First-principles data

- N_O in a-InGaZnO4 (cooling rate 3 K/ps): DD-PBE0 (remark: a learned potential made the glass; not checked against measurements, and a related check on crystals missed; a single hole may be bound too weakly) standard deviation over sites of the effective correlation energy U 0.52 eV